Computed values

| Crystal | Space group | Theory | Result |
|---|---|---|---|
| CoFeInO4 | R3m | r2SCAN+U | maximum local magnetic moment 3.82 μ_B; magnetic polarization J 0.00 T; energy of the lowest non-ferromagnetic order relative to the ferromagnetic state -120 meV per magnetic atom |
| Ca3Ru | R-3c, no. 167 | DFT (r2SCAN) | maximum local magnetic moment 0.07 μ_B; magnetic polarization J 0.03 T; absolute spin polarisation at the Fermi level 25 % |